Simulation summary

HSE06@PBE run on zinc blende ZnSe in F-43m finished: calculated E_g = 2.29 eV [measured: band gap 2.7 eV (bulk)]